Calculated properties

The interstitial-substitutional O-S pair, with S replacing Al and displaced from the ideal lattice site, in aluminum [Fm-3m] (108-atom host supercell, solutes separated by 3.01 Å, 2 host atoms adjacent to both, 4 aluminum atoms around O and 5 around S) was studied in r2SCAN, where its relaxation volume difference ΔΩ_rel (pair minus sum of isolated defects) equals 0.0 Å^3, its largest shift in position of any host atom equals 0.23 Å, its partial charge on oxygen from Bader analysis equals -1.84 e, its minimum O-Al distance equals 1.86 Å, its partial charge on sulfur from Bader analysis equals -1.79 e and its minimum S-Al distance equals 2.32 Å.
Within r2SCAN, the Ti-O pair (Ti on Ir's site and O off-centre on a vacant Ir site) in Ir [Fm-3m] (108-site supercell, 4.56 Å apart, on lattice sites 3.85 Å apart, sharing no host neighbours, O beside 3 Ir) is found to have a relaxation volume difference ΔΩ_rel (pair minus sum of isolated defects) of 0.2 Å^3, a largest shift in position of any host atom of 0.11 Å, a partial charge on titanium from Bader analysis of 1.58 e, a minimum Ti-Ir distance of 2.69 Å, an offset Δr(Ti) from the lattice site of 0.02 Å and a partial charge on oxygen from Bader analysis of -0.79 e.
A pair of substitutional aluminum atoms on the Mo sublattice of molybdenum [Im-3m] (108-site supercell, pair separation 5.23 Å, lattice-site separation 5.23 Å, 2 common host neighbors) was studied in r2SCAN, where its relaxation volume difference ΔΩ_rel (pair minus sum of isolated defects) equals 0.0 Å^3, its largest shift in position of any host atom equals 0.05 Å, its partial charge on aluminum from Bader analysis equals 1.04 e, its minimum Al-Mo distance equals 2.76 Å and its offset Δr(Al) from the lattice site equals 0.00 Å.
Within r2SCAN, the Ru_Cu-N_i pair in copper [Fm-3m] (108-site cell, d_pair = 1.86 Å, 4 host neighbors in common, CN(N–Cu) = 5) is found to have a relaxation volume difference ΔΩ_rel (pair minus sum of isolated defects) of 0.3 Å^3, a largest shift in position of any host atom of 0.16 Å, a partial charge on ruthenium from Bader analysis of 0.07 e, a minimum Ru-Cu distance of 2.52 Å, an offset Δr(Ru) from the lattice site of 0.09 Å and a partial charge on nitrogen from Bader analysis of -1.13 e.